CHfN2Zr2 (space group P-3m1), P_C, 1 in every 4 substituted / MACE-MPA-0 (machine-learned potential) / energy of substitution: 0.88 eV
C2HfTa (space group R-3m) / PBEsol / a-axis length: 3.190 Å / lattice parameter c: 15.68 Å
CdCl2-type cadmium bromide, isolated sheet, 2-layer slab / r2SCAN+D3(BJ) / average nearest-neighbour interatomic distance: 2.785 Å / thickness excluding van der Waals radii: 9.473 Å / average layer spacing d_avg: 6.336 Å
CdClHgP (space group R3m), isolated sheet, 3-layer slab / PBE+D3(BJ) / cleavage energy Ecl: 0.26 J/m^2
Ba2LaO6Ta (space group R-3), neutral Li_i, 30-site supercell, all Δμ = 0 relative to the elemental phases / PBEsol (remark: doubtful: it includes the strain energy of another functional's geometry) / formation enthalpy: 1.52 eV
BBe2CsF2O3 (space group R32), Cl_O, 1 in every 12 substituted / PBEsol / net spin magnetization integrated over the cell: 0.926 Bohr magnetons / maximum spin magnetic moment on a single atom: 0.110 Bohr magnetons
TaAsO (space group P21/c) / r2SCAN / electronic density of states near the Fermi level (within about 0.4 eV): 0.339 states/eV per atom
BaClNaO6Sr (space group F-43m) / PW91 / calculated band-gap energy: 1.08 eV
phenacite-type germanium nitride, Al_Ge, 1 in every 12 substituted / PET-OMat-S (machine-learned potential) / energy of substitution: -1.60 eV
Cd3MgS2Se2 (space group Cm) / PET-MAD-S 1.6 (machine-learned potential) / Hill shear modulus: 16.12 GPa / polycrystalline Young's modulus (Hill): 43.98 GPa
α-cristobalite SiO2 (space group P41212), (001) surface, 8.9 Å film / HSE06@PBE / valence band maximum below the vacuum level: 9.55 eV; vs measured: SiO2 (amorphous): ionisation energy 9.4 eV
rhombohedral BaTiO3 (space group R3m) / LDA / mean electronic dielectric constant ε∞: 6.296 / orientationally averaged refractive index in the long-wavelength limit: 2.509 / refractive index difference ne − no: -0.062; vs measured: BaTiO3 (P4mm): electronic permittivity 5.76 (approximate, square of visible refractive index 2.4), size of the birefringence 0.097 (single crystal, at 450 nm); BaTiO3 (perovskite): refractive index 2.4 (optical)